Simulation summary

We ran DD-PBE0 + transition-state theory with r2SCAN prefactors on an O vacancy holding one H in amorphous In-Ta oxide (In:Ta = 5:1) (mean over sites) (remark: a learned potential made the glass; not checked against measurements; in r2SCAN it would probably ionise first at some sites) and found that its log10(k/s⁻¹) for the lowest-barrier M–H → hydroxyl conversion at 100 °C, q = +1 is -2.3, its log10(k/s⁻¹) for the lowest-barrier M–H → hydroxyl conversion at 250 °C, q = +1 is 2.1 and its log10(k/s⁻¹) for the lowest-barrier M–H → hydroxyl conversion at 400 °C, q = +1 is 4.6.